Computed values

DD-PBE0 on HSE06 geometries gives Cu on Zn's site next to N on O's site in wurtzite ZnO in P63mc (charge 0, spin 1, about C1 symmetry, nucleus: Zn with 3 O at 1.96 Å and 1 N at 2.06 Å, 3.16 Å from the atom with the most spin) a CQ(⁶⁷Zn) of 16.2 MHz and a Voronoi atomic spin population ρ of 0.058 electrons.